First-principles data

GGA-PBE run on PdCo2RuGe2 in P-6m2 finished: magnetization M = 0.29 Bohr magnetons per atom
WC run on CoRe2Si in F-43m, on the lattice of Mn2CoSi finished: magnetization M = 0.29 Bohr magnetons per atom
LDA run on Bi2MnTe4 in R-3m, -3% biaxial strain in the (0001) plane finished: magnetization M = 0.71 Bohr magnetons per atom
rVV10 run on CuH4NiO4 in P-1 finished: magnetization M = 0.30 Bohr magnetons per atom
WC run on Cr4MnFeB4 in P4/m finished: magnetization M = 0.29 Bohr magnetons per atom
GGA-PBEsol run on Tl2OsCl3Br3 in Fmm2, +3.6% biaxial strain in the (001) plane, other dimensions held finished: magnetization M = 0.22 Bohr magnetons per atom
GGA-PBEsol run on SnV2PbO6 in Fm-3m finished: magnetization M = 0.06 Bohr magnetons per atom
HSEsol run on Co3MnLi4O8 in R-3m finished: magnetization M = 0.12 Bohr magnetons per atom
GGA-PBE run on CrTi2TaC4 in Cmmm, -2% uniaxial strain along [001] finished: magnetization M = 0.00 Bohr magnetons per atom
PBE+U run on Au7Gd2CaSi4 in Pnnm finished: magnetization M = 0.00 Bohr magnetons per atom
GGA-PBE run on Fe2Ni in Fd-3m finished: magnetization M = 1.66 Bohr magnetons per atom
RPBE run on AgCo4Rh in P-6 finished: magnetization M = 1.34 Bohr magnetons per atom
GGA-PBE run on Co2LaGeSi in P4/nmm finished: magnetization M = 0.06 Bohr magnetons per atom
GGA-PBE run on MnMgTe2 in Pmn2_1 (remark: not the ground state) finished: magnetization M = 1.25 Bohr magnetons per atom
GGA-PBE run on VF2Cl in P4/mmm, +1.5% biaxial strain in the (110) plane finished: magnetization M = 0.50 Bohr magnetons per atom
GGA-PBE run on AlNi6Ru in P4/mmm finished: magnetization M = 0.46 Bohr magnetons per atom
revPBE run on MnN in I-4m2 finished: magnetization M = 0.00 Bohr magnetons per atom
GGA-PBE run on WCrO4 in Cmmm, +1.5% uniaxial strain along [001] finished: magnetization M = 0.00 Bohr magnetons per atom
LDA (VWN) run on Mn2Ti Laves phase, +2.4% biaxial strain in the (0001) plane finished: magnetization M = 0.00 Bohr magnetons per atom
GGA-PBEsol run on Sn2Mn3V3 in Amm2, -0.8% biaxial strain in the (001) plane finished: magnetization M = 0.35 Bohr magnetons per atom
GGA-PBE run on Co3Hf3Sb4 in I-43d finished: magnetization M = 0.02 Bohr magnetons per atom
r²SCAN run on GaFe4S8 in F-43m (remark: not the ground state) finished: magnetization M = 0.54 Bohr magnetons per atom
PBE+U run on PbCr7O12 in R-3 finished: magnetization M = 1.00 Bohr magnetons per atom
GGA-PBE run on CrTaN2 in Imm2 finished: magnetization M = 0.21 Bohr magnetons per atom
GGA-PBEsol run on V2CaBaO6 in P4/mmm (remark: doubtful) finished: magnetization M = 0.07 Bohr magnetons per atom
revPBE run on FeCoB2 in P21/m, +4.5% uniaxial strain along [001], other dimensions held finished: magnetization M = 0.29 Bohr magnetons per atom
LDA run on VZrN2 in P4/mmm finished: magnetization M = 0.00 Bohr magnetons per atom
GGA-PBEsol run on NiFe4 in R-3m finished: magnetization M = 2.17 Bohr magnetons per atom; vs experimental value: Fe0.8Ni0.2 (alloy): saturation moment per atom 2.22 μB
LDA run on Ga2MnLa in P4/mmm finished: magnetization M = 0.73 Bohr magnetons per atom
LDA run on VZr2Se6, two-dimensional crystal finished: magnetization M = 0.13 Bohr magnetons per atom
LDA (VWN) run on Sn4AuCo in C2/m finished: magnetization M = 0.07 Bohr magnetons per atom
GGA-PBE run on K3Mo2Cl9 in P63/mmc finished: magnetization M = 0.29 Bohr magnetons per atom